| Compound | Space group | Functional | Remark | Total magnetic moment per atom [μB per atom] |
|---|---|---|---|---|
| CoPd5Se4 | I222 | DFT-r2SCAN | the magnetic order is undecided | 0.00 |
| Ag2MnCO2F6 | C2/m | DFT-r2SCAN | the magnetic order is undecided | 0.25 |
| Th2Mn3Al | R-3m | DFT-r2SCAN | - | 0.55 |
| FeVO4 | Cmcm | DFT-HSE06 | - | 0.00 |
| CaCuO2 | Cmcm | r²SCAN+U | - | 0.00 |
| MgTa2N4 | Fd-3m | DFT-r2SCAN | - | 0.00 |
| Li5N | C2/m | DFT-r2SCAN | - | 0.00 |
| Zn3CoO4 | P3m1 | r²SCAN+U | - | 0.00 |
| Mg5CrAs4 | I2_12_12_1 | r²SCAN+rVV10 | - | 0.40 |
| Ge2O3(TeO3) | P31m | DFT-r2SCAN | - | 0.00 |
| BaNi2O3 | I41/amd | r²SCAN+U | - | 0.00 |
| Zn3SnSe5 | Pm | r²SCAN+rVV10 | - | 0.00 |